## amorphous Ga-Zn mixed oxide with a molar Ga-to-Zn ratio of 1:5, Zn atom (bonded to 4 O; 3.93 Å from the defect) at interstitial H (charge -1; as a hydroxyl; nearest metals Zn at 2.5 Å, Zn at 2.5 Å, Zn at 2.6 Å, Zn at 2.6 Å and Zn at 3.1 Å)
LAK on r2SCAN geometries results
remark: such values missed their lab check; a learned potential made the glass; metals trap two of the electrons, and in HSE06 such forms are almost never as stable as charge +1; includes a lasting rearrangement of the glass
quadrupole coupling C_Q of ⁶⁷Zn: -18.5 MHz

## amorphous In-Ga-Zn-O (In:Ga:Zn = 2:1:2), Zn atom (bonded to 4 O; 2.41 Å from the defect) at an O vacancy holding one H (charge -1; as H on metal; the missing O was bonded to 2 In and 2 Zn; nearest metals Zn at 2.0 Å, In at 2.1 Å, In at 2.3 Å, Zn at 2.4 Å and Ga at 2.7 Å)
r²SCAN results
remark: such values missed their lab check; a learned potential made the glass; it may ionize in a larger cell; metals trap two of the electrons, and in HSE06 such forms are almost never as stable as charge +1
quadrupole coupling C_Q of ⁶⁷Zn: 20.7 MHz
field-gradient asymmetry η: 0.43

## amorphous In-Zn mixed oxide with a molar In-to-Zn ratio of 1:1, Zn atom (bonded to 4 O; 3.26 Å from the defect) at an O vacancy holding one H (charge +1; as H on metal; the missing O was bonded to 3 In and 1 Zn; nearest metals In at 2.0 Å, In at 2.3 Å, In at 2.5 Å, Zn at 2.6 Å and Zn at 2.6 Å)
r²SCAN results
remark: such values missed their lab check; a learned potential made the glass
quadrupole coupling C_Q of ⁶⁷Zn: -19.7 MHz
field-gradient asymmetry η: 0.52

## amorphous InGaZnO$_{4}$, Zn atom (bonded to 4 O; 2.76 Å from the defect) at an O vacancy (charge +2; the missing O was bonded to 1 In, 1 Ga and 1 Zn; nearest metals In at 2.2 Å, Ga at 2.4 Å, Zn at 2.7 Å, Zn at 2.8 Å and In at 3.2 Å)
HSE06 on r2SCAN geometries results
remark: such values missed their lab check; a learned potential made the glass
quadrupole coupling C_Q of ⁶⁷Zn: 19.4 MHz